crystal & measured & functional & remark & result \\
\hline
Ta$_3$N$_5$(110) (Cmcm) grown on ZrSiO$_4$(110) (I4$_1$/amd) & - & r2SCAN+rVV10 & - & work per unit area to separate the interface into two free surfaces 1.13 J/m^2; minimum distance across the interface d$_{min}$ 2.08 Å; interface dipole -0.13 eV \\
HfO$_2$(010) (Pbca) covered by MgPdF$_6$(01$\bar{1}$2) (R$\bar{3}$) & - & r2SCAN+rVV10 with HSE06 band edges & - & valence-band edge of MgPdF$_6$ above that of HfO$_2$ -1.63 eV; conduction-band edge of MgPdF$_6$ above that of HfO$_2$ -3.40 eV \\
MgSTe (18.75% Te)/Zn$_{0.75}$Cd$_{0.25}$S$_{0.375}$Te$_{0.625}$ interface, pseudomorphic on InP(001) & - & HSE06 + spin-orbit coupling & - & conduction-band edge of Zn$_{0.75}$Cd$_{0.25}$S$_{0.375}$Te$_{0.625}$ above that of MgS$_{0.8125}$Te$_{0.1875}$ -0.498 eV; valence-band edge of MgS$_{0.8125}$Te$_{0.1875}$ above that of Zn$_{0.75}$Cd$_{0.25}$S$_{0.375}$Te$_{0.625}$ -1.122 eV; calculated band gap of MgS$_{0.8125}$Te$_{0.1875}$ 3.276 eV; calculated band gap of Zn$_{0.75}$Cd$_{0.25}$S$_{0.375}$Te$_{0.625}$ 1.657 eV \\
AlP(110) (F$\bar{4}$3m) covered by PrAlO$_3$(10$\bar{1}$4) (R$\bar{3}$c) & - & r2SCAN+rVV10 with HSE06 band edges & 4f levels left out & valence-band edge of PrAlO$_3$ above that of AlP -3.30 eV; conduction-band edge of PrAlO$_3$ above that of AlP -0.12 eV \\
amorphous SiO2/largely crystalline HfO2 with an oxide layer of Mg & - & r2SCAN with HSE06's opening & a learned potential made the glass & calculated band gap of the slab 4.882 eV \\
B(11$\bar{2}$0) (R$\bar{3}$m) grown on Ca$_4$P$_2$O(101) (I4/mmm) & - & r2SCAN+rVV10 & - & work per unit area to separate the interface into two free surfaces 2.08 J/m^2; minimum distance across the interface d$_{min}$ 1.99 Å; interface dipole 2.15 eV \\
GaAs0.0625P0.9375/GaAs0.875P0.125 on GaAs0.875P0.125(001) & - & HSE06 + spin-orbit coupling & - & conduction-band edge of GaAs$_{0.875}$P$_{0.125}$ above that of GaAs$_{0.0625}$P$_{0.9375}$ 0.025 eV; valence-band edge of GaAs$_{0.0625}$P$_{0.9375}$ above that of GaAs$_{0.875}$P$_{0.125}$ -0.237 eV; calculated band gap of GaAs$_{0.0625}$P$_{0.9375}$ 1.679 eV; calculated band gap of GaAs$_{0.875}$P$_{0.125}$ 1.466 eV \\
ZnSnP$_2$(110) (I$\bar{4}$2d) covered by GaP(110) (F$\bar{4}$3m) & - & r2SCAN+rVV10 & not checked against measurements & valence-band edge of GaP above that of ZnSnP$_2$ -0.20 eV; conduction-band edge of GaP above that of ZnSnP$_2$ 0.29 eV \\
a-Mg$_{0.8}$Hf$_{0.2}$O$_{0.87}$N$_{0.22}$ on top of Ge & - & dielectric-dependent PBE0 & a learned potential made the glass; this method failed its lab check & calculated insulator band gap 4.238 eV \\
Sn(100)/corundum-type Al$_2$O$_3$(01$\bar{1}$2) interface & Sn on Al2O3: work of adhesion = 0.204 J/m² (liquid metal, at metal's melting point) & r2SCAN+rVV10 & this method failed a lab check: a work of adhesion's change between two substrates & reversible work per unit area to separate the interface into two free surfaces 0.56 J/m^2; work of adhesion (capped at twice the metal surface energy) 0.56 J/m^2; wetting angle θ 94 degrees \\
PdGa(100) (P2$_1$3) deposited on LaNbO$_4$(110) (C2/c) & - & r2SCAN+rVV10 with HSE06 band edges & this method failed a lab check: a barrier's change between two metals on one substrate & electron Schottky barrier 2.24 eV; hole Schottky barrier 3.02 eV \\
Rh2Si on InAlP2(110) & - & r2SCAN & - & interface energy per unit area 0.49 J/m^2 \\
IrGa contact on H-terminated diamond(110) & - & r2SCAN & - & interface energy per unit area 0.37 J/m^2 \\
AlGaN (56.25% Al)/AlGaN (18.75% Al) interface, pseudomorphic on AlN(0001) & - & HSE06 + spin-orbit coupling & - & conduction-band edge of Al$_{0.1875}$Ga$_{0.8125}$N above that of Al$_{0.5625}$Ga$_{0.4375}$N -0.473 eV; calculated band gap of Al$_{0.5625}$Ga$_{0.4375}$N 4.539 eV; calculated band gap of Al$_{0.1875}$Ga$_{0.8125}$N 3.693 eV \\
NbAs(103) (I4$_1$md) grown on SrCN$_2$(01$\bar{1}$2) (R$\bar{3}$m) & - & r2SCAN+rVV10 & - & minimum distance across the interface d$_{min}$ 2.11 Å; interface dipole 2.02 eV \\
GaAs0.4375P0.5625/GaP on GaAs0.4375P0.5625(001) & - & HSE06 + spin-orbit coupling & - & conduction-band edge of GaP above that of GaAs$_{0.4375}$P$_{0.5625}$ -0.237 eV; valence-band edge of GaAs$_{0.4375}$P$_{0.5625}$ above that of GaP 0.169 eV; calculated band gap of GaAs$_{0.4375}$P$_{0.5625}$ 2.023 eV; calculated band gap of GaP 1.955 eV \\